| compound | space group | system | functional | remark | result |
|---|---|---|---|---|---|
| polar orthorhombic Hf$_{0.5}$Zr$_{0.5}$O$_{2}$ (space group Pca2_1) with 6.25% of the cations replaced by Al and 6.25% by P | - | zero pressure, one Hf$_{14}$Zr$_{14}$Al$_{2}$P$_{2}$O$_{64}$ SQS | r2SCAN+rVV10 | - | average transverse effective charge Z*$_{T}$ of Al 3.24 e; average transverse effective charge Z*$_{T}$ of Hf 5.19 e; average transverse effective charge Z*$_{T}$ of Zr 5.26 e; average transverse effective charge Z*$_{T}$ of P 4.11 e; average transverse effective charge Z*$_{T}$ of O -2.52 e |
| Si–Si scission by aqueous NH$_{4}$⁺/HF$_{2}$⁻ in Si(SiH$_{3}$)$_{3}$-SiH$_{3}$ (Si cluster model) | - | adduct-free direct pathway, 1 M etchant as a preformed complex, 3 added explicit waters | PBE0-D3(BJ)/SMD//B3LYP-D4 | this method missed its lab check; the change with temperature is unreliable | decadic logarithm of the Eyring–Polanyi rate per bond in s⁻¹ at 80 °C with the pre-formed etchant complex at 1 mol dm⁻³ -10.1 |
| the second transition state in the aqueous cleavage of the Si-O bond of SiF-O at a corner of the cube Si8O12, whose other corners bear H (a cluster model of SiO2) by acid hydrolysis with H3O⁺ | - | 3 further explicit waters, etchant at 1 mol/L, associative path; at this point: Si-O breaks and 2 H transfers | B3LYP-D4/C-PCM | - | internuclear distance of the scissile Si–O bond to the leaving group 2.008 angstrom; imaginary frequency magnitude 529 cm⁻¹ |
| greenockite (CdS) | - | Rh-for-Cd substitution | HSE06 | - | zero-phonon energy for electron capture at a centre of charge +1 1.82 eV; E$_{rel}$ (e⁻ capture at q = +1) 0.44 eV; average phonon energy for electron capture in charge state +1 34 meV; lower bound on the electron–phonon coupling strength (Huang–Rhys S) for electron capture at defect charge +1 13.0; classical electron capture barrier ΔE$_{b}$ (initial charge +1) 1.09 eV; PL peak position for radiative electron capture by the +1 charge state 1.38 eV |
| bare cubic TaN(100), distorted | - | Mg atom (bonded to 7 C, and to N of the surface) of intact adsorbed MgCp2, coverage 0.65 per nm² | r2SCAN ΔSCF on r2SCAN+rVV10 geometries | its lab check passed, but had no case like this; the thin slab distorts; the surface is metastable, as it has a lower form; partly dissociated, with a bond stretched by over 18%; the slab is probably too thin, so it may be 0.4 eV off; its calibration, in a metal, may not carry over | Mg 2p3/2 core-level binding energy (CLBE, Fermi-level reference, aligned to one measured peak) 51.57 eV |
| amorphous Ga2O3 | - | O atom (bonded to 3 Ga at 1.81 to 1.99 Å), defect-free, quenched sample 8 | r2SCAN with semicore states | such values missed their lab check; a learned potential made the glass | ¹⁷O quadrupolar coupling constant C_Q 3.57 MHz |
| gas-phase ligand exchange PtH(CH$_{3}$)(1,5-cyclooctadiene) + AlH$_{3}$ → PtH$_{2}$(1,5-cyclooctadiene) + AlH$_{2}$(CH$_{3}$) | - | cod: 1,5-cyclooctadiene | ωB97X-D3(BJ) | - | entropy change of the reaction at 298 K and 1 bar 22.7 J/(mol K); zero-point vibrational energy contribution to the heat of reaction 1.7 kJ/mol |
| InAl$_{3}$P$_{4}$ | P$\bar{4}$3m | interstitial Ar, atomically ordered alloy | DD-RSH-CAM | - | d$_{min}$(Ar–Al), q = +2 2.47 angstrom; d$_{min}$(Ar–Al), q = 0 2.55 angstrom |
| 4H-SiC | - | Si-on-C antisite defect adjacent to an As-for-Si substitution, 4H structure, charge state -1, at the carbon site coordinated by 4 Si at 1.88 to 1.90 Å and the silicon site coordinated by 4 C at 1.88 to 1.89 Å | r2SCAN | such values missed their lab check | carbon 1s initial-state core-level shift (CLS) in binding energy with respect to the pristine crystal, for the one atom with the lower value among 2 inequivalent types 2.4 Å from the center of the defect -0.62 eV; initial-state C 1s core-level binding energy shift relative to the pristine crystal, averaged over 2 atoms at 2.4 Å from the defect center (higher value of 2 inequivalent site types at that distance) -0.54 eV; C 1s binding energy shift relative to defect-free bulk in the initial-state approximation (single atom 3.1 Å from the defect centre) -0.36 eV; initial-state C 1s BE shift vs. the perfect crystal (avg. of 3 atoms, 4.1 Å from defect center) -0.25 eV |
| α-cristobalite SiO$_{2}$ cut along the (101) plane and hydroxylated to 4.9 Q³ Si–OH groups per nm² | - | etch step (*CH2)Si(CH3)3 + HF(g) → *CH3 + SiF(CH3)3(g) (HF breaking the last Si-C back bond), 1.63 nm² supercell | HSE06-D3(BJ)//r2SCAN+rVV10 | - | position of the slab's lowest empty electronic level after the step and loss of any gaseous product (vacuum level set to zero) -1.33 eV |
| interstitial Ga near the a-Al$_{2}$O$_{3}$/a-InGaZn$_{4}$O$_{7}$ interface | - | depth 0.2 Å in amorphous Al$_{2}$O$_{3}$ measured from interface 1, bonds to 4 O in the +3 charge state and to 3 O and 2 Zn in the +1 state | HSE06 | one site in one model; the defect moves or rebonds away from this site; its depth differs with its charge | spin-only total magnetic moment of the supercell, charge state +3 0.00 Bohr magnetons; shortest bond distance from the Ga atom, to a neighbouring O, charge state +3 1.822 angstrom; IAO charge of the Ga atom, charge state +3 1.05 e |
| amorphous Ga-Zn-O with Ga:Zn = 1:1 | - | O atom (bonded to 2 Ga and 1 Zn; 3.31 Å from the defect) at an O vacancy holding one H (charge +1; as H on metal; the missing O was bonded to 2 Ga and 1 Zn; nearest metals Ga at 1.5 Å, Ga at 2.1 Å, Zn at 2.3 Å, Ga at 3.3 Å and Ga at 3.4 Å) | HSE06 on r2SCAN geometries | such values missed their lab check; a learned potential made the glass | ¹⁷O quadrupolar coupling constant C_Q 5.16 MHz |
| gas-phase dissociative electron attachment e⁻ + CrO2(OH)(OtBu) → CrO2(OtBu) + OH⁻ | - | - | ωB97M-V//ωB97X-D3(BJ) | not checked against measurements; the double hybrid and the other functionals disagree | thermodynamic energy threshold E$_{thr}$ at 0 K 1.50 eV |
| adsorbed Ni atom on suspended monolayer SnS with the puckered, black-phosphorus-like structure | - | - | HSE06 | the same atoms are lower as another defect; such sites, shapes and spins missed their lab check | Ni height above the top atomic layer in charge state +1 0.18 angstrom; Bader net charge on nickel in charge state +1 0.35 e; net spin magnetic moment (q = 0) 0.0 Bohr magnetons; shortest Ni–S bond length, charge state 0 2.15 angstrom; Bader net charge on nickel in charge state 0 0.02 e; net spin magnetic moment (q = -1) 1 Bohr magnetons |
| amorphous In-Ga-O with In:Ga = 3:1 | - | In atom (bonded to 5 O; to 6 O without the defect; 2.57 Å from the defect) at an O vacancy (charge 0; the missing O was bonded to 3 In and 1 Ga; nearest metals In at 1.5 Å, In at 2.4 Å, Ga at 2.5 Å, In at 2.6 Å and In at 2.8 Å) | HSE06 on r2SCAN geometries | such values missed their lab check, which had only other elements; a learned potential made the glass; it may ionize in a larger cell; includes a lasting rearrangement of the glass | C_Q(¹¹⁵In) 225 MHz |
| C occupying one O site near the interface between (001)-oriented bixbyite In$_{2}$O$_{3}$ and an amorphous Al$_{2}$O$_{3}$ overlayer | - | in bixbyite In$_{2}$O$_{3}$, 6.2 Å from interface 1 | r2SCAN | one site in one model; a metastable level in HSE06; includes a wider rearrangement of the stack; the same calculation in HSE06 missed its lab check | position of the +3/+2 defect level above the bixbyite In$_{2}$O$_{3}$ valence band maximum 1.56 eV |
| Pb2ZrTiO6 | R3m | Rh on Zr's site | r2SCAN | - | d$_{min}$(Rh–O), q = +2 1.88 angstrom; distance of the Rh atom from the lattice site, charge +2 0.19 angstrom; d$_{min}$(Rh–O), q = +1 1.86 angstrom; distance of the Rh atom from the lattice site, charge +1 0.19 angstrom; d$_{min}$(Rh–O), q = 0 1.93 angstrom; distance of the Rh atom from the lattice site, charge 0 0.19 angstrom |
| anatase (TiO$_{2}$) | - | Cr-for-Ti substitution, charge 0, spin 1, about C2v symmetry, nucleus: O with 1 Cr at 1.89 Å and 2 Ti at 1.95 to 1.99 Å, 1.89 Å from the atom with the most spin, mean of 2 alike | r2SCAN on HSE06 geometries | in a test radical the isotropic part was over 25% off the all-electron value | ¹⁷O isotropic hyperfine coupling constant 2.96 MHz; anisotropic part b of the ¹⁷O hyperfine interaction (A∥ = a$_{iso}$ + 2b) -3.09 MHz |
| gas-phase Hf(N(CH$_{3}$)$_{2}$)4 + H$_{2}$O$_{2}$ → Hf(N(CH$_{3}$)$_{2}$)3(OOH) + HN(CH$_{3}$)$_{2}$ | - | - | r2SCAN-D4//ωB97X-D3(BJ) | the same calculation in ωB97M-V missed its lab check on transition metals' reaction enthalpies | ΔH$_{r}$(T = 298 K) -85.4 kJ/mol |
| monoclinic ZrO$_{2}$ | P2$_{1}$/c | Ta-for-Zr substitution adjacent to a Mg-for-Zr substitution, charge 0, spin 1/2, about C1 symmetry, nucleus: Mg with 6 O at 2.08 to 2.24 Å, part of the defect, 2.18 Å from the atom with the most spin | PBEsol on HSE06 geometries | this charge is never the stable one; the isotropic part lacks core polarization | A$_{iso}$(²⁵Mg) 2.10 MHz; b(²⁵Mg) = (A∥ − a)/2 -0.19 MHz |
| amorphous Ta$_{2}$O$_{5}$ with one added Ag atom | - | ground-state site in each structural model, averaged over models | r2SCAN | not checked against measurements; a learned potential made the glass | (+2/+1) double donor level above the valence band 0.57 eV |
| amorphous indium gallium zinc oxide with an atomic ratio of In:Ga:Zn = 2:1:1 | - | O atom (bonded to 3 In; 2.81 Å from the defect) at an O vacancy holding one H (charge +1; as H on metal; the missing O was bonded to 3 In and 1 Zn; nearest metals In at 2.0 Å, Zn at 2.0 Å, In at 2.3 Å, In at 2.4 Å and Ga at 3.2 Å) | r2SCAN | such values missed their lab check; a learned potential made the glass | ¹⁷O quadrupolar coupling constant C_Q 5.13 MHz; asymmetry parameter of the nuclear quadrupole interaction 0.66 |
| gas-phase dissociative electron attachment e⁻ + Ru(dmae) → Ru + dmae⁻ | - | dmae: 2-dimethylaminoethoxo | CCSD(T)//ωB97X-D3(BJ) | not checked against measurements; a ground state's spin is unsure; spin-contaminated; an atom's spin-orbit lowering may be too small | thermodynamic energy threshold E$_{thr}$ at 0 K 1.59 eV |
| second transition state (TS2) for breaking the Si-N bond of the Si3N4 model cluster Si(OH)$_{3}$-NH$_{2}$ with HF in water | - | 4 further explicit waters, etchant at 1 mol/L, associative path; at this point: Si-N breaks | ωB97M-V/SMD//B3LYP-D4 | - | Si-N WBO (bond to leaving group) 0.12; intrinsic atomic orbital partial charge on the central silicon atom 1.96 e; IAO charge on the leaving N -0.84 e |
| amorphous indium gallium zinc oxide with an atomic ratio of In:Ga:Zn = 3:1:2 | - | O atom (bonded to 1 In and 2 Ga; 2.84 Å from the defect) at an O vacancy holding two H (charge +2; as one H on metal and a hydroxyl; the missing O was bonded to 4 In; nearest metals In at 2.1 Å, In at 2.3 Å, In at 2.3 Å, In at 2.6 Å and Ga at 3.5 Å) | HSE06 on r2SCAN geometries | such values missed their lab check; a learned potential made the glass | ¹⁷O quadrupolar coupling constant C_Q 5.17 MHz |
| HfZrO$_{4}$ | Pc | W-for-Hf substitution adjacent to a Si-for-Hf substitution, polar orthorhombic phase, Hf and Zr in alternate (001) planes, charge +1, spin 1/2, about C1 symmetry, nucleus: Zr with 7 O at 2.05 to 2.26 Å, 3.38 Å from the atom with the most spin | r2SCAN on HSE06 geometries | - | Voronoi spin population of the atom 0.007 electrons |
| the reaction Al(C2H5)3* → Al(C2H5)2* + C2H5* on Al-terminated θ-CuAl2(001) precovered with 6.2 I per nm² | - | 1.46 nm² cell | r2SCAN+rVV10//rev-vdW-DF2 | the same calculation in rev-vdW-DF2 missed its lab check on clean surfaces' barriers; it binds differently on the clean surface | ΔE$_{TS}$ relative to the clean surface (gas-phase reference for both) 1.68 eV |
| wurtzite GaN | - | Cd-for-Ga substitution adjacent to a Cd-for-Ga substitution, net spin moment: 3 μB for charge +1, 2 μB for charge 0 | HISS | the spin is unsure; such values missed their lab check | free-to-bound emission linewidth at 0 K (electron capture in charge state +1) 0.40 eV |
| near-interface O interstitial in HfSiO$_{4}$/Si(001) | - | 0.8 Å into the amorphous HfSiO4 from interface 2, the lower (001) face of Si against HfSiO4, bonded to 2 Hf at charge 0, bonded to 1 Hf + 1 Si at charge -2, Fermi level at the VBM of Si, against O2 molecules | r2SCAN | one site in one model; the defect moves or rebonds away from this site; its depth differs with its charge; not checked against measurements | formation energy, charge state -2 -2.21 eV |
| Mo(110)-(2×1)-O (θ = 1/2, 3-fold hollow sites) | - | surface Mo atom (bonded to H, 2 O and 10 Mo; 1.1 Å below the adsorbate-free surface's top heavy atom) beside reacted SiH2(NEt2)2 (split into C8H21N2Si (on O) and H (on Mo)), 0.55 nm⁻² coverage | r2SCAN ΔSCF on r2SCAN+rVV10 geometries | its lab check passed, but had no case like this; other products may be lower | Mo 3d5/2 core-level binding energy (CLBE, Fermi-level reference, aligned to one measured peak) 228.17 eV; Mo 3d5/2 CLS relative to the substrate component 0.27 eV; initial-state Mo 3d5/2 chemical shift referenced to the substrate signal 0.39 eV; Mo 3d5/2 XPS shift due to final-state effects, measured from the substrate's own peak -0.12 eV |
| transfer of one iodine atom from ScI$_{3}$* to the surface, leaving ScI$_{2}$*, on Al$_{3}$Sc(111) (Al/Sc-terminated, 5.2 preadsorbed C$_{2}$H$_{5}$/nm²) | - | 1.16 nm² surface supercell | RPBE//rev-vdW-DF2 | the layer rearranges into a higher form than its reference, and a lower one may exist; getting through the layer probably has a higher barrier; only an estimate, as no saddle converged | E$_{a}$ from the adsorbed reactant 2.28 eV; apparent activation barrier, referenced to the gas-phase reactant 2.06 eV |
| Ru | P6$_{3}$/mmc | solute Co on the (0001) surface, close-packed type A step with a fourfold microfacet, unreconstructed (01$\bar{1}$9) vicinal slab, step types alternating between A and B, terraces of mean width 10.5 Å, 8.1 Å of step length per Co atom | RPBE on rescaled PBEsol geometries | the same calculation in r2SCAN+rVV10 missed its lab check | step-edge binding energy E$_{b}$ (most favourable terrace site to most favourable step site, positive for attraction to the step) 0.22 eV; shift in step-edge energy per unit length for terrace-to-step transfer of cobalt -27 meV/Å; log₁₀ of the step/terrace Boltzmann population ratio per site at 25 °C (lowest-energy site of each, dilute limit) 3.8; log₁₀ of the step/terrace Boltzmann population ratio per site at 200 °C (lowest-energy site of each, dilute limit) 2.4; log₁₀ of the step/terrace Boltzmann population ratio per site at 400 °C (lowest-energy site of each, dilute limit) 1.7 |